| compound | symmetry | case | functional | remark | result |
|---|---|---|---|---|---|
| GeSi$_5$Sn$_6$ | Pm | Sb atom occupying a Si lattice site (site 3 of 5), substituted fraction x = 1/10 | r²SCAN | - | cell parameter a 7.440 Å; lattice parameter b 4.340 Å; unit cell dimension c 10.46 Å; average nearest-neighbor distance at the 4-coordinate dopant site 2.731 Å; ΔV/V (per-atom volumes) 2.808 % |
| Al$_4$As$_3$GaP$_2$ | R3m | - | r²SCAN | - | cell parameter a 3.956 Å; unit cell dimension c 48.44 Å |
| chalcopyrite As$_2$GeZn | I$\bar{4}$2d | In atom occupying a Ge lattice site, substituted fraction x = 1/10 | r²SCAN | - | cell parameter a 5.683 Å; unit cell dimension c 11.26 Å; average nearest-neighbor distance at the 4-coordinate dopant site 2.595 Å; ΔV/V (per-atom volumes) 1.021 % |
| As$_4$La$_2$MnPt$_3$ | P$\bar{4}$m2 | - | PBEsol | not the ground state | cell parameter a 4.388 Å; unit cell dimension c 9.956 Å |